Computed values

aqueous cleavage of the Si-C bond of Si(OH)3-CH=CH2 (a cluster model of a low-k film, as made or after a plasma) by acid hydrolysis with H3O⁺, reactants plus 3 explicit H2O, etchant conc. 1 M, direct non-adduct route | ωB97M-V/C-PCM//B3LYP-D4 (remark: this method missed its lab check; probably too high, as the hydronium must stay beside the bond) | Gibbs free energy of the reactant complex relative to the separated reactants at 25 °C 25.2 kJ/mol | Gibbs energy at 25 °C of the hydrogen-transfer transition state TS1 with respect to the infinitely separated reactants 136.9 kJ/mol | free energy ΔG_int at 25 °C of the reaction intermediate prior to bond scission relative to the free reactants 88.8 kJ/mol | Gibbs energy of the second transition state relative to the separated reactants (Si-O forms and Si-C breaks, 25 °C) 90.0 kJ/mol | Gibbs energy ΔG of the post-reactive complex relative to the reactants at infinite separation (25 °C) -53.0 kJ/mol
bare Ru(0001) surface, tricarbonyl(trimethylenemethane)ruthenium adsorbed on a full inhibitor layer of C6H6 (bound by C6H6 → C6H6*; 2.5 per nm²), supercell area of 1.57 nm² | r²SCAN+rVV10 | nearest-neighbour distance from the molecule's O to inhibitor H 2.51 Å | h(Ru) of the precursor above the uppermost heavy atom of the unperturbed layer 3.6 Å | Q_Bader(adsorbate) -0.03 e
conversion of surface-bound SiClOC(CH3)(CHC(CH3)(O)) to surface-bound SiOC(CH3)(CHC(CH3)(O)) plus one Cl adatom on the silicon-terminated (011) face of IrSi (b the shortest axis, c the longest) | r²SCAN+rVV10//rev-vdW-DF2 (remark: the same calculation in rev-vdW-DF2 missed its lab check) | intrinsic activation energy of the surface step, from the adsorbed reactant 0.43 eV
the gas-phase dissociative electron attachment e⁻ + IrF3(NH2) → IrF2(NH2) + F⁻ | r²SCAN-D4//ωB97X-D3(BJ) (remark: not checked against measurements) | thermochemical onset at 0 K 0.77 eV
CuAu-ordered GaAlAs2 (P-4m2), Pb on Ga's site, an ordered alloy | DFT-HSE06 (remark: this method missed its lab check on levels) | full width at half maximum of the emission band at room temperature for hole capture at charge 0 0.25 eV
polar orthorhombic Hf0.5Zr0.5O2 (space group 29) with cation-site Al at 6.25% and compensating O vacancies on 1.56% of the O sublattice, in-plane lattice fixed to the polar phase's (111) plane at +2% biaxial strain, most stable orientation of this phase, one Hf15Zr15Al2O63 special quasirandom structure | HSE06 on r²SCAN+rVV10 geometries (remark: not checked against measurements) | total energy difference with respect to the Pca2_1 ferroelectric film 0.0 meV per formula unit
wurtzite GaN (P63mc), O migration by the vacancy mechanism, path: the lowest for long-range travel within one plane, on N's site, paired with a vacancy of N, charge +2 | DFT-HSE06 (remark: the pair may not be bound; a rival form or path lies close; not checked against measurements) | minimum eigenvalue of ΔP_ij = P_ij(saddle) − ⟨P_ij(ground state)⟩, averaged over orientations, P being the elastic dipole tensor (positive for expansion) -0.5 eV | intermediate principal value of the saddle-point elastic dipole tensor relative to the orientation-averaged ground state (positive = expansive) 7.5 eV | maximum eigenvalue of the elastic dipole difference P_saddle − ⟨P_gs⟩, with ⟨ ⟩ the average over orientations (positive = expansive) 18.3 eV
interstitial H near the interface of amorphous HfO2 on amorphous InGaZnO4, 5.2 Å into the amorphous HfO2 from interface 1, bonded to 1 O at charge +1, bonded to 2 Hf at charge -1, Fermi level at the VBM of amorphous InGaZnO4, against H2 molecules | DFT-HSE06 (remark: one site in one model; not checked against measurements) | E^f (q = +1) -4.09 eV